Crystal & Symmetry & Case & experiment & Method & Remark & Result \\
\hline
HfTiIn5 & Cmmm & - & - & r2SCAN meta-GGA & - & V/N 22.4 Å^3/atom \\
PtVO4 & I4_1md & - & - & r2SCAN+rVV10 & - & magnetic moment 0.00 μB/atom \\
Zn3BeTe4 & I-42m & - & - & r2SCAN+rVV10 & - & calculated VBM–CBM gap 2.29 eV \\
V2GeP3 & Cm & - & - & r2SCAN meta-GGA & - & magnetic moment 0.00 μB/atom \\
Nb2MoAu2(107) surface & I4/mmm & - & - & r2SCAN+rVV10 & - & E_surf 2.51 J m-2 \\
Li2(NH3)2AsH & C2 & - & - & G₀W₀@r2SCAN (with r2SCAN's spin-orbit coupling added) & - & calculated minimum direct band gap (G0W0+SOC) 3.74 eV; calculated minimum direct gap minus fundamental gap from G0W0 with spin-orbit coupling 0.04 eV \\
NdTbGaAlO6(-112) surface & P-1 & against: GaN & - & HSE06, as a correction to r2SCAN & 4f levels left out & IP_HSE06 7.92 eV; HSE06 electron affinity 1.09 eV \\
TlPbCl3 & Pnma & - & - & r2SCAN meta-GGA & - & formation energy -1.31 eV atom⁻¹ \\
K2Y2Se3 & R-3m & - & - & r2SCAN+rVV10 & - & sliding barrier ΔE_slide 0.24 meV Å⁻²; sliding energy barrier (higher value if there are two interlayer gaps) 0.24 meV Å⁻² \\
La(OH)2F & P2_1/m & - & - & r2SCAN meta-GGA & - & K_0 60 GPa \\
ZnAl2O4 spinel & - & - & - & HSE06 with spin-orbit coupling where it matters, at 300 K & - & conduction-band DOS effective mass from HSE06 0.37 m0 \\
NaInSeS & R3m & - & - & HSE06 hybrid DFT & - & calculated minimum direct band gap 2.28 eV; calculated E_g^SOC 1.95 eV \\
LaPt3Be2 & Cmmm & neutral platinum vacancy & - & r2SCAN with the RPA's correction & - & V_Pt formation energy (RPA-corrected) 1.85 eV \\
cubic Na3Sb & - & - & Na3Sb (hexagonal, P63/mmc): density = 2.67 g/cm³ (calculated density) & r2SCAN+rVV10 & - & ρ_calc 3.09 g/cm^3; atomization energy per atom 2.09 eV atom⁻¹ \\
Pr2Os3 & Immm & - & - & r2SCAN+rVV10 & 4f moments left out & magnetic moment 0.00 μB/atom \\
Mg2Zn14Ge16AsN31 & P1 & no spin & - & r2SCAN meta-GGA & - & V/N 11.7 Å^3/atom \\
ErRu3Si2 & Imma & compare: mixture & - & DFT (PBEsol) & 4f levels left out & GGA-PBEsol atomic volume 15.45 Å^3/atom; E_form at the PBEsol level -0.681 eV atom⁻¹ \\
BaSrMgMoO6 & F-43m & - & - & r2SCAN meta-GGA & - & formation energy -2.88 eV atom⁻¹ \\
SbAsTe3 & C2/m & - & - & HSE06+D3 & without spin-orbit coupling & calculated VBM–CBM gap 0.15 eV \\
Tl2Ta4O11 & C2221 & - & - & r2SCAN meta-GGA & - & V/N 12.8 Å^3/atom \\
La4ThSe4S4 & I-4 & - & - & r2SCAN+rVV10 & - & ρ_calc 5.95 g/cm^3; atomization energy per atom 5.92 eV atom⁻¹ \\
Rb2SnBr4 & Cmmm & - & - & HSE06 hybrid DFT & - & calculated minimum direct band gap 3.71 eV \\
Re6C2N & Cmcm & - & - & r2SCAN meta-GGA & - & magnetic moment 0.00 μB/atom \\
ScAl7O12(10-1) surface & Pc & - & - & r2SCAN meta-GGA & - & E_surf 1.74 J m-2 \\